Simulation summary

HSE06 run on elemental silicon, C–C complex (C_Si–C_Si), M_tot = 0 μ_B at q = 0, M_tot = 1 μ_B at q = -1 (remark: the spin is unsure; may be a broken-symmetry spin state; the pair isn't bound at some charges; from an extrapolated curve; such barriers missed their lab check, and real ones can be far lower) finished: ΔEb for hole capture, q = -1 (classical, from potential energy curves along the configuration coordinate) = 0.64 eV
DD-r2SCAN run on 4H-carborundum, complex of Cl on the C site and vanadium on the Si site, on the quasi-cubic site of C and the quasi-cubic site of Si, net spin 1 μB at charge +3 and 2 μB at charge +2 (remark: such barriers missed their lab check, and real ones can be far lower) finished: ΔEb for hole capture, q = +2 (classical, from potential energy curves along the configuration coordinate) = 0.03 eV, Marcus-theory energy barrier to hole capture, initial charge +2 = 0.02 eV
DD-r2SCAN run on β-gallium sesquioxide (space group C2/m, monoclinic), H–O complex (H_i–O_i), total magnetic moment 1 μB for q = 0 and 0 μB for q = -1, metastable configuration at q = 0 (remark: one charge is never the lowest (negative U); the carrier changes its orbital on the way; such barriers missed their lab check, and real ones can be far lower) finished: classical electron capture barrier at charge 0 from the configuration coordinate diagram = 0.05 eV, Marcus activation energy for electron capture by the defect in charge state 0 = 0.12 eV
r²SCAN run on sapphire (aluminum(III) oxide), Mg on the Al site (Mg_Al), M_tot = 1 μ_B at q = 0, M_tot = 0 μ_B at q = -1 (remark: depends on the cell's size; from an extrapolated curve; such barriers missed their lab check, and real ones can be far lower) finished: ΔEb for hole capture, q = -1 (classical, from potential energy curves along the configuration coordinate) = 0.03 eV, Marcus-theory energy barrier to hole capture, initial charge -1 = 0.03 eV